Calculated properties

Compound	Symmetry	Case	Theory	Remark	γ_surf [J m-2]
In2GaAlSb4(010) surface	No. 8	thickness t = 6.8 Å	r2SCAN+D3(BJ)	doubtful: it includes the strain energy of another functional's geometry	0.64
FeNiSi4(11-20) surface	No. 166	thickness t = 7.6 Å	GGA-PBEsol	doubtful: it includes the strain energy of another functional's geometry	1.82